Computed values

cubic Cr-Rh compound CrRh3 in Pm-3m, (001)-plane biaxial strain: +2%, cell clamped out of plane; MACE-MPA-0 (machine-learned potential); strain-induced change in total energy: 19.92 meV/atom; ⟨σ_∥⟩ (tension positive): 10.84 GPa
hexagonal GePBr in P63mc, pressure: 2 GPa; r2SCAN+D3(BJ); cell volume per atom: 21.9 A^3/atom
Pb3O4 in Pbam, +0.5% biaxial strain in the (001) plane; optB88-vdW; computed direct band gap: 1.560 eV
orthorhombic Ni-Cu-Sn compound Ni2Cu7Sn3 in Imm2; DFT (PBEsol); density of states within about 0.4 eV of the Fermi energy: 0.361 states/eV per atom
tetragonal Y-Fe-Ga compound YFeGa5 in P4/mmm; PET-OMat-S (machine-learned potential); single-crystal elastic constant C44: 54.97 GPa; Voigt-Reuss-Hill Poisson ratio ν_VRH: 0.236; polycrystalline longitudinal sound velocity: 4.827 km/s; transverse wave speed c_T in a polycrystalline solid: 2.837 km/s; θ_D from the mean sound velocity: 360.2 K
monoclinic hafnium oxide Hf2O3 in C2/m, +1.5% strain applied along the [010] axis; PET-OMAD-S (machine-learned potential); strain-induced change in total energy: 1.910 meV/atom; uniaxial normal stress (compression negative): 3.154 GPa
Sn2SeTe in Pmn21, +2.4% uniaxial strain along [100]; r2SCAN+rVV10; length of lattice vector a: 4.374 Å; b: 11.91 Å; c: 4.634 Å; density: 6.108 g/cm³; ⟨d_NN⟩: 2.843 Å; smallest first-neighbour distance of tin: 2.727 Å
orthorhombic RuOCl2 in Immm, pressure: 6 GPa; r2SCAN+D3(BJ); density of states within about 0.2 eV of the Fermi energy: 0.238 states/eV per atom; ⟨v_F⟩: 7.349 10⁵ m/s